At the a hydrogen-like model (on r²SCAN+rVV10's band mass) level, interstitial Na in In7AlSb8 (F-43m) (remark: a hydrogen-like estimate) shows a defect's donor level, below the conduction-band bottom of 0.00 eV and a defect's deepest level, from the nearer band edge of 0.00 eV.
At the r²SCAN+rVV10, against HSE06's band edges level, interstitial Li in Ca2Bi10O17 (P1) shows a defect's donor level, below the conduction-band bottom of 0.73 eV, a defect's acceptor level, above the valence-band top of 2.75 eV and a defect's deepest level, from the nearer band edge of 0.73 eV.